First-principles data

bond-switching model of amorphous SiO$_{2}$ at normal density, one H2O molecule, at rest in the deepest energy well of a single cell, centered 2.93 Å from the closest atom of the undisturbed matrix, with a closest contact of 2.04 Å between H and O
functional: r2SCAN+rVV10
remark: the glass is a bond-switching model
Bader charge q$_{mol}$ of the molecule: 0.00 e
maximum bond length in the molecule: 0.970 Å
largest shift in position of a host atom: 0.10 Å
strain energy stored in the glass: 0.06 eV

tetragonal WSi$_{2}$ (I4/mmm, No. 139), freestanding 0.68-nm-thick (110)-oriented thin film, 3-atomic-layer slab, ordered Cl adsorption on the top side at a coverage of 5.6 × 10¹⁴ atoms/cm²
functional: RPBE on rescaled r2SCAN geometries
maximum atomic magnetic moment: 0.25 μ_B
lowest signed atom-resolved magnetic moment (positive along the largest moment): 0.00 μ_B
sum of local magnetic moments per 10-atom cell: 0.44 μ_B

gaseous AsH2(OH)⁻, doublet, anion of: hydroxyarsine
functional: ωB97X-D3(BJ)
remark: more diffuse functions might bind the anion more; the ion is at best metastable
As partial atomic charge (Hirshfeld): -0.37 e
Hirshfeld atomic charge of each terminal H bound to the As centre: -0.07 e
total Hirshfeld charge on the hydroxido ligand: -0.48 e
Hirshfeld spin density on As: 0.68
integrated spin density per monoatomic H ligand of the central As (Hirshfeld partitioning): 0.03
Hirshfeld N$_{α}$ − N$_{β}$ for the hydroxo ligand: 0.27

Al$_{2}$O$_{3}$ glass, one N2 molecule, at rest in the deepest energy well of a single cell, centered 2.38 Å from the closest atom of the undisturbed matrix, with a closest contact of 2.24 Å between N and Al
functional: r2SCAN+rVV10
remark: a learned potential made the glass; for the intact gas, which may also react with the glass
highest harmonic frequency of the guest (host atoms fixed): 2470 cm⁻¹
ω$_{harm}$ of the guest (2nd highest mode, fixed host): 350 cm⁻¹
harmonic wavenumber ν̃ of the 3rd highest guest mode in a rigid glass matrix: 270 cm⁻¹
harmonic wavenumber ν̃ of the 4th highest guest mode in a rigid glass matrix: 240 cm⁻¹
harmonic wavenumber ν̃ of the 5th highest guest mode in a rigid glass matrix: 200 cm⁻¹
harmonic wavenumber ν̃ of the 6th highest guest mode in a rigid glass matrix: 190 cm⁻¹

rock salt ZnO with Mg on 25% of the cation sites, stress-free, one quasi-random Zn36Mg12O48 cell
functional: DFT (PBEsol)
remark: the same calculation in r2SCAN+rVV10 missed its lab check
energy relative to the wurtzite phase: 111.2 meV per formula unit

gaseous Y(MeCp)3
functional: PBE0-D3(BJ)
smallest Y-C interatomic distance, central atom to ligand: 2.645 Å
upper end of the range of central Y to ligand C distances: 2.708 Å
IAO net atomic charge on the central yttrium atom: 1.24 e
QTAIM charge on the central Y: 1.94 e

N$_{2}$H$_{4}$ adsorbed on the bare (111) facet of Pt, undissociated, 0.94 molecules/nm²
functional: r2SCAN+rVV10
sum of the net atomic Bader charges over the adsorbate: 0.34 e
work function shift upon adsorption: -0.79 eV

wurtzite InN, point defect P$_\text{In}$, 1×10²⁰ cm⁻³ of defects in the +2 charge state, neglecting phonon-carrier scattering
functional: r2SCAN + T-matrix and Boltzmann transport
remark: this method missed its lab check on dopants that give free carriers
mean phonon-defect scattering rate τ⁻¹ at 0.5 THz from the mass perturbation V$_{M}$ alone: 0.010 ns⁻¹
mean phonon-defect scattering rate τ⁻¹ at 1 THz from the mass perturbation V$_{M}$ alone: 0.16 ns⁻¹
mean phonon-defect scattering rate τ⁻¹ at 1.5 THz from the mass perturbation V$_{M}$ alone: 0.74 ns⁻¹
mean phonon-defect scattering rate τ⁻¹ at 2 THz from the mass perturbation V$_{M}$ alone: 2.2 ns⁻¹
mean phonon-defect scattering rate τ⁻¹ at 3 THz from the mass perturbation V$_{M}$ alone: 18 ns⁻¹
mean phonon-defect scattering rate τ⁻¹ at 4 THz from the mass perturbation V$_{M}$ alone: 46 ns⁻¹

AlN glass, one H2 molecule, at rest in the deepest energy well of a single cell, centered 2.04 Å from the closest atom of the undisturbed matrix, with a closest contact of 2.19 Å between H and N
functional: r2SCAN+rVV10
remark: a learned potential made the glass; bonds of the glass change; for the intact gas, which may also react with the glass
highest harmonic frequency of the guest (host atoms fixed): 4110 cm⁻¹
ω$_{harm}$ of the guest (2nd highest mode, fixed host): 690 cm⁻¹
harmonic wavenumber ν̃ of the 3rd highest guest mode in a rigid glass matrix: 650 cm⁻¹
harmonic wavenumber ν̃ of the 4th highest guest mode in a rigid glass matrix: 570 cm⁻¹
harmonic wavenumber ν̃ of the 5th highest guest mode in a rigid glass matrix: 400 cm⁻¹
harmonic wavenumber ν̃ of the 6th highest guest mode in a rigid glass matrix: 370 cm⁻¹

2H-MoSe2 (P63/mmc) with N on 6.25% of the Se sites (2.0×10²¹ cm⁻³), bulk layered crystal, periodic array of neutral dopants, at the undoped r2SCAN+rVV10 lattice, no spin-orbit coupling
functional: HSE06 on r2SCAN+rVV10 geometries
remark: not checked against measurements; its carriers are neither clearly free nor bound
host-core-aligned shift of the conduction band minimum (CBM) with doping: 0.160 eV
Bloch character retained by the conduction band edge: 82 %
N-projected weight of the conduction-band edge: 0.6 %

single Sr atom on freestanding h-BN monolayer with a 21.8° tilt grain boundary of pentagon-heptagon (5-7) pairs containing B-B bonds
functional: rev-vdW-DF2 on r2SCAN+rVV10 geometries
remark: the same calculation in r2SCAN+rVV10 missed its lab check
binding energy at the global-minimum site with respect to the free atom, positive if bound: 0.45 eV
energy at the top of the pass-through barrier, relative to the atom far from the sheet: 6.13 eV
ΔE at the most stable site, relative to an adatom on the defect-free sheet: -0.22 eV
transition-state energy for passing through the sheet, relative to an adatom on the pristine sheet: 6.35 eV

Si (Fd-3m), recoiling Si atom, bonded to 4 Si, 144-atom cell at 0 K, kicked along [-1 -0.32 -0.49], 54° from pointing at a bonded neighbour, on a line that passes 0.6 Å from the Si atom 4.5 Å ahead
functional: r2SCAN molecular dynamics
maximum displacement of the primary knock-on atom after a recoil of 6.91 eV: 2.06 Å
maximum displacement of the primary knock-on atom after a recoil of 8.29 eV: 2.41 Å
maximum displacement of the primary knock-on atom after a recoil of 9.95 eV: 2.75 Å
maximum displacement of the primary knock-on atom after a recoil of 11.9 eV: 3.10 Å
maximum displacement of the primary knock-on atom after a recoil of 14.3 eV: 3.74 Å
maximum displacement of the primary knock-on atom after a recoil of 15.7 eV: 4.99 Å

amorphous In-Ga-Zn oxide (In:Ga:Zn = 1:4:1), O atom (bonded to 2 In and 1 Ga; 2.58 Å from the defect) at an O vacancy holding one H (charge +1; as H on metal; the missing O was bonded to 1 In and 2 Ga; nearest metals Ga at 1.7 Å, Ga at 1.9 Å, In at 2.2 Å, Ga at 3.4 Å and In at 3.4 Å)
functional: r2SCAN meta-GGA
remark: such values missed their lab check; a learned potential made the glass
oxygen-17 quadrupolar coupling C_Q: 5.27 MHz
electric field gradient asymmetry parameter: 0.14

cubic Ta (Im$\bar{3}$m, No. 229), substitutional Ge on the Ta site at the 1/2⟨111⟩ edge dislocation, Burgers vector b = 1/2⟨111⟩, ξ = ⟨112⟩, glide on (110), linear defect density of 1 per 8.0 Å
functional: DFT (PBEsol)
Ge nearest-neighbour distance in bulk: 2.84 Å
Löwdin atomic charge on Ge (bulk): -0.45 e

Si3Ge (P-4m2) with In on 4.17% of the Si sites (1.5×10²¹ cm⁻³), ordered alloy, periodic array of neutral dopants, site beside 2 Si and 2 Ge, at the undoped r2SCAN lattice, site symmetry mm2, no spin-orbit coupling
functional: LAK on r2SCAN geometries
remark: the same calculation in HSE06 missed its lab check; another form is close in energy, and other methods may prefer it; the band is ill-defined at some k-points; the mass is rough, as the band is strongly mixed
optical m* for p-type carriers: 0.403 m0
Drude plasma frequency: 2.27 eV

free pair of neutral hydrogen and sulfur atoms, minimum-energy electronic state among those found
functional: scalar-relativistic r2SCAN
excitation energy from the lowest to the next electron configuration found at 0.05 Å: 0.68 eV
excitation energy from the lowest to the next electron configuration found at 0.07 Å: 0.98 eV

Ruddlesden-Popper Sr2TiO4, (001) film at +1% biaxial strain, space group I4/mmm, the ideal Ruddlesden-Popper cell's axes a ≤ b, single domain at 0 K and fixed strain
functional: DFT-LDA
remark: the same calculation in r2SCAN+rVV10 missed its lab check
avg. static dielectric constant κ: 82.0
out-of-plane static κ: 17.6
static ε$_{r}$ (E ∥ a): 114
b-axis static dielectric constant: 114
static relative permittivity along the c axis: 17.6

gaseous MnCl(CO)3, name: tricarbonylchloromanganese
functional: ωB97M-V//ωB97X-D3(BJ)
remark: not checked against measurements
vertical electron affinity: 1.58 eV
EA (adiabatic): 1.88 eV

interstitial H near the SiO$_{2}$/Si$_{0.5}$Ge$_{0.5}$(001) interface, with Si$_{0.5}$Ge$_{0.5}$ strained to match Si, 8.4 Å inside Si$_{0.5}$Ge$_{0.5}$ from interface 1, neighbours 1 Ge + 1 Si (charge +1) and 1 Si (charge -1)
functional: HSE06 hybrid DFT
remark: one site in one model
net spin polarization N↑ − N↓ in charge state 0: 1 μ_B
H–Si bond length, the shortest bond of the H atom, in charge state 0: 1.584 Å
q$_{IAO}$(H), charge state 0: -0.10 e
maximum Hirshfeld spin moment on a single atom (Ge), charge state 0: 0.23 μ_B

gaseous SiPhF3, name: trifluoro(phenyl)silane
functional: ωB97M-V//ωB97X-D3(BJ)
weight of C-centered 2p orbitals in the vertical-ionization hole orbital: 98 %
r.m.s. radius of the orbital that loses an electron on vertical ionisation: 1.8 Å

reaction SiN(CH3)2* + H* → HN(CH3)2* + Si* on Ru/Si-terminated CsCl-type RuSi(110)
functional: harmonic transition-state theory on r2SCAN+rVV10//rev-vdW-DF2
remark: the same calculation in rev-vdW-DF2 missed its lab check on barriers; the saddle is only one stage's, and another may be higher; DFT didn't follow the whole path
log10(k$_{f}$/s⁻¹) at 200 °C, per site at unit coverages: -5.8
log10(k$_{f}$/s⁻¹) at 300 °C, per site at unit coverages: -2.6
log10(k$_{f}$/s⁻¹) at 400 °C, per site at unit coverages: -0.4
log₁₀(k_−1/s⁻¹), reverse step, per site with θ = 1 for each reacting adsorbate, T = 300 °C: 4.9

Ru(C5H7O2)3(cr), molecular crystal, SG P21/c, 4 f.u./primitive cell, disordered structure treated as ordered
functional: rev-vdW-DF2
remark: this method missed its lab check on differences between like compounds; probably too high, as the crystal has no thermal expansion or disorder; the crystal's vibrations may need more k-points
subl. entropy (298 K, 1 bar): 270 J/(mol K)

bond scission in SiI$_{3}$N(CH$_{3}$)$_{2}$* yielding SiI$_{2}$N(CH$_{3}$)$_{2}$* + I* on hexagonal MoSi$_{2}$(10$\bar{1}$1) terminated by Si atoms
functional: RPBE//rev-vdW-DF2
remark: not checked against measurements; the surface itself rearranges
energy of reaction with all species adsorbed separately: -0.75 eV

gaseous NiF, name: nickel monofluoride
functional: binary-encounter-Bethe (BEB) theory on Hartree-Fock orbitals with an ωB97M-V threshold
remark: not checked against measurements; Hartree-Fock's electronic state may differ from DFT's
peak total electron-impact ionisation cross-section: 4.09 Å²
electron energy at the ionization cross section maximum: 104 eV

O$_{2}$ on non-crystalline Si$_{3}$N$_{4}$ with surface densities of 4.3 NH$_{2}$ and 4.3 NH per nm², coverage 0.86 per nm², reacted: split into O (on N) and O (on Si), 1 O-O bond opened
functional: rev-vdW-DF2//r2SCAN+rVV10
remark: not checked against measurements; one small patch, and a learned potential made the glass; the surface is metastable, as it has a lower form; other products may be lower
energy change on reactive adsorption of the gas-phase molecule (negative if exothermic): -0.53 eV

TiN(100) (bare) versus OH-terminated a-SiO$_{2}$ at 4.1 per nm², initial uptake of RuO4 after the inhibitor butylphosphonic acid (100 Pa; a full layer wherever it stays), p$_{precursor}$ = 10 Pa
functional: transition-state theory on rev-vdW-DF2//r2SCAN+rVV10 (no better than guessing on published processes)
remark: this method missed its lab check on sticking probabilities; first steps on ideal surfaces, not a film's selectivity; one patch of a glass that a learned potential made; the limits are for a further step that takes 1 s or no time; the slab has a lower form; this approach missed its lab check on selectivity; uptake on TiN(100) is rough
lower bound on log₁₀(r_TiN(100)/r_SiO$_{2}$) at 350 °C: -2.6
log10(r_TiN(100)/r_SiO$_{2}$) upper bound (350 °C): -1.5

wurtzite GaN doped with 41.7% In on the cation sites, fully relaxed, single Ga$_{28}$In$_{20}$N$_{48}$ SQS
functional: DFT (PBEsol)
remark: the same calculation in r2SCAN+rVV10 missed its lab check
high-frequency relative permittivity ε$_{∞}$ perpendicular to c: 7.25
optical dielectric constant along the c-axis: 7.48

ZnO (space group P63mc) doped with 1.2×10²¹ cm⁻³ In (2.78% of the Zn sublattice), neutral dopants on a regular lattice, r2SCAN cell of the dopant-free crystal, SOC off
functional: HSE06 on r2SCAN geometries
remark: not checked against measurements
height of the Fermi level above the conduction band bottom for rigid-band doping of the pure crystal to the same free-electron density: 1.175 eV
DOS(E$_{F}$) of the pristine host under equivalent rigid-band electron doping: 1.9e+21 per eV per cm³

vacancy-compensated N-doped HfO$_{2}$ in the antipolar Pbca phase (anion sites 6.25% N, O sites 3.12% vacant), Hf$_{32}$O$_{58}$N$_{4}$ supercell, zero stress
functional: DFT (PBEsol)
remark: not checked against measurements
calculated band gap (counting any defect levels): 3.0 eV

Si-O bond-breaking step in wet etching of Sn silicate by aqueous HF plus H$_{3}$O⁺ (cluster model Si(OH)$_{3}$-OSn(OH)$_{3}$), 3 more waters included explicitly, 1 mol dm⁻³ etchant with its components already associated, proceeds associatively
functional: ωB97M-V/SMD//B3LYP-D4
remark: this method missed its lab check; includes the metal's uptake of water; the metal may hold too few waters; forms with a further bridge, which can be much lower, were left out
relative electronic energy of the product complex (separated reactants set to zero): -152.1 kJ mol⁻¹

amorphous hydrogenated silicon carbonitride (a-SiCN:H) containing 39 at.% hydrogen (Si$_{36}$N$_{22}$C$_{28}$H$_{54}$ model), reaction Si-N + HCl → Si-Cl + H-N of one molecule with one Si-N bond, at one 1.77 Å bond picked for a low transition state, with the attacked Si bonded to 1 H, 1 N and 2 C, and the leaving N to 1 H and 2 Si at angles of 114° and 121° to the bond
functional: transition-state theory on r2SCAN+rVV10
remark: not checked against measurements; the glass is a bond-switching model; the highest of 2 saddles; a higher saddle may lie on the way; no tunnelling or back reaction
log10 of the pre-exponential factor in s⁻¹ at 900 °C, including the zero-point contribution: 11.2

(0001) surface of rhenium carrying 5.7 Cl per nm² on the terrace, etch step *ReCl2 + *Cl → ReCl3(g) (the Re is an adatom, and takes Cl from the terrace), in-plane supercell area: 1.05 nm2
functional: rev-vdW-DF2//r2SCAN+rVV10
remark: not checked against measurements; the open-shell product is less sure
E$_{rxn}$ to the isolated products: 5.50 eV
E$_{des}$ of the gaseous product: 4.88 eV
E$_{des}$ of the product from its lowest-energy adsorbed state found: 5.12 eV